Crystal	System	Functional	Remark	Result
α-quartz SiO₂ (101̄0) slab, vicinal silanol coverage 7.6 nm⁻²	etch step (*O)SiF3 + HF(g) + NH3(g) → *OH + NH3(g) + SiF4(g) (HF breaking the last Si-O back bond, with NH3 as the proton's relay; once the site has reacted with 2 HF), computational cell spanning 1.31 nm² in the surface plane	rev-vdW-DF2//r2SCAN+rVV10	r2SCAN+rVV10 missed its lab check on barriers; a higher saddle may lie on the way; a proton is already shared or passed in the adsorbed state	E_a (from the adsorbed state) 1.42 eV
β-Si₃N₄(0001), surface coverage 6.0 NH₂ nm⁻² and 6.0 NH nm⁻²	reaction N-H* + SbCl3 → N-SbCl2* + HCl (first ligand exchange), cell cross-section 1.50 nm² parallel to the surface	ωB97M-V//r2SCAN+rVV10	r2SCAN+rVV10 missed its lab check on barriers; a higher saddle may lie on the way; no saddle was found	E_a from the adsorbed state 1.57 eV
otherwise uncovered germanium (001) surface with 2×1 periodicity	reaction I* + H* → HI(g) (recombinative desorption) at the two atoms of one dimer (Ge-I and Sn-H), cell cross-section 2.56 nm² parallel to the surface	rev-vdW-DF2//r2SCAN+rVV10	r2SCAN+rVV10 missed its lab check on barriers	activation energy E_a 1.15 eV; ΔE‡_rev (adsorbed products) 0.04 eV; energetic span of the reaction path, desorption included (largest rise from any state to a later one) 1.54 eV
hybrid organosilica glass (SiCOH) with CH₂ substituted for one in four bridging oxygens (simulation cell Si₃₂C₁₆O₄₈H₃₂)	reaction Si-C + H2S → Si-SH + H-C of one molecule with one Si-C bond, for the bond with the lowest-lying transition state identified	rev-vdW-DF2 on r2SCAN+rVV10 geometries	barely checked against measurements; the glass is a bond-switching model; probably about 0.2 eV too low, to judge by coupled cluster on molecules	energy barrier relative to the most stable pre-reaction complex at the bond 2.31 eV
non-crystalline AlOF	ligand transfer F* + AlCl3 → Cl* + AlFCl2, which hands Cl to a top Al atom (originally bonded to 4 F and 2 O), simulation cell with a 1.39 nm² cross-section parallel to the surface	HSE06-D3(BJ)//r2SCAN+rVV10	r2SCAN+rVV10 missed its lab check on barriers; a higher saddle may lie on the way; one site of one small amorphous model; the saddle covers only part of the step; the saddle may be that of another motion; the starting site has a lower form	E_a from the adsorbed state 1.11 eV; transition-state energy vs. reactants at infinite separation -0.69 eV; barrier for the reverse step, starting from the adsorbed products 0.96 eV
adsorbate-free α-Al₂O₃(0001) surface	reaction AlMe2* → AlMe* + Me* (further dissociation; following AlMe3 → AlMe2* + Me*; the grafted Al is bonded to three O of the surface), cell cross-section 1.37 nm² parallel to the surface	r2SCAN+rVV10	not checked against measurements	activation energy E_a 0.02 eV; overall energy barrier (largest rise from any state to a later one) 0.02 eV
otherwise clean InAs(001) with the β2(2×4) reconstruction	reaction H2(g) + CH3* → H* + CH4(g) (exchange with a surface group; the molecule's H atom bonds to the surface group's C atom, and the rest of the molecule stays on the surface) at a surface In atom at the trench's edge, neighbouring As site occupied by H, cell area 2.96 nm²	HSE06-D3(BJ)//r2SCAN+rVV10	not checked against measurements	E_a from the adsorbed state 1.43 eV; saddle-point energy relative to the separated reactants 1.30 eV; ΔE‡_rev (adsorbed products) 1.52 eV; energetic span of the reaction path, desorption included (largest rise from any state to a later one) 1.43 eV
bare Pt(111) facet	reaction Et* → CH2=CH2* + H* (ligand's decomposition on a metal; following C2H6 → Et* + H), cell cross-section 1.07 nm² parallel to the surface	r2SCAN+rVV10	its electronic state is in doubt	activation energy E_a 0.64 eV; reverse reaction barrier 0.97 eV
HfF₄(100) slab	ligand transfer F* + HCOOH → HCOO* + HF, which hands HCOO to a top Hf atom (originally bonded to 6 F), simulation cell with a 1.52 nm² cross-section parallel to the surface	RPBE//r2SCAN+rVV10	r2SCAN+rVV10 missed its lab check on barriers	E_a from the adsorbed state 1.31 eV; transition-state energy vs. reactants at infinite separation 0.65 eV; barrier for the reverse step, starting from the adsorbed products 0.35 eV
bare wurtzite ZnO(10-10)	reaction ZnEt2 → ZnEt* + Et* (dissociative adsorption), 1.34 nm² cell	rev-vdW-DF2//r2SCAN+rVV10	r2SCAN+rVV10 missed its lab check on barriers; a lower path may exist	E_a from the adsorbed state -0.05 eV; saddle-point energy relative to the separated reactants -1.40 eV; overall energy barrier (largest rise from any state to a later one) 0.11 eV
otherwise uncovered silicon (001) surface with 2×1 periodicity	reaction SnH3* → SnH2* + H* (decomposition of an adsorbed fragment; the group's H moves to a surface Si atom that is three or more bonds from its site, and its Sn atom bonds to a surface Si atom that is two bonds from its site) at the two atoms of one dimer (Si-SnH3 and Si-H), cell cross-section 2.36 nm² parallel to the surface	rev-vdW-DF2//r2SCAN+rVV10	r2SCAN+rVV10 missed its lab check on barriers; a state with two lone dangling bonds may have a lower, spin-polarized form	activation energy E_a 0.13 eV; reverse reaction barrier 0.98 eV
Ge(111), with one H on each top Ge atom	etch step (*Ge)2GeCl2 + HCl(g) → (*Ge)GeCl3 + *GeH (HCl breaking the Ge-Ge back bond; once the site has reacted with 1 HCl), 1.25 nm² cell	HSE06-D3(BJ)//r2SCAN+rVV10	r2SCAN+rVV10 missed its lab check on barriers	E_a (from the adsorbed state) 1.96 eV; relative TS energy (separated reactants = 0) 1.67 eV; activation energy of the reverse reaction 1.61 eV
MgF₂(110) slab	ligand transfer F* + TiCl4 → Cl* + TiFCl3, which hands Cl to a top Mg atom (originally bonded to 5 F), simulation cell with a 1.58 nm² cross-section parallel to the surface	ωB97M-V//r2SCAN+rVV10	r2SCAN+rVV10 missed its lab check on barriers; no saddle was found; the ligand ends on another atom	E_a from the adsorbed state 1.54 eV
amorphous Si₂N₂O terminated with 1.7 NH₂, 3.4 OH and 3.4 NH groups per nm²	etch step (*NH)2(*O)Si(OH) + HF(g) + HF(g) → (*NH)(*O)SiF(OH) + *NH2 + HF(g) (HF breaking the Si-N back bond, with a second HF as the proton's relay), cleavage of the 1.73 Å bond of the Si initially coordinated by O at 1.62 and 1.66 Å and N at 1.70 and 1.73 Å, cell area 1.18 nm²	r2SCAN+rVV10	this method missed its lab check on barriers; a higher saddle may lie on the way; its edge-sharing tetrahedra may be unusually reactive; one patch of a glass that a learned potential made; one site of one small amorphous model; the surface is metastable, as it has a lower form	E_a (from the adsorbed state) 0.84 eV; relative TS energy (separated reactants = 0) -0.94 eV; ΔE‡_rev (adsorbed products → TS) 0.91 eV
hydroxylated monoclinic ZrO₂(1̄11) with 2.3 singly coordinated (terminal) OH, 2.3 bridging OH and 2.3 H₂O per nm²	reaction O-H* + Ta(NMe2)5 → O-Ta(NMe2)4* + HNMe2 (first ligand exchange), cell cross-section 1.33 nm² parallel to the surface	rev-vdW-DF2//r2SCAN+rVV10	r2SCAN+rVV10 missed its lab check on barriers	E_a from the adsorbed state 0.26 eV; saddle-point energy relative to the separated reactants -0.49 eV; ΔE‡_rev (adsorbed products) 0.52 eV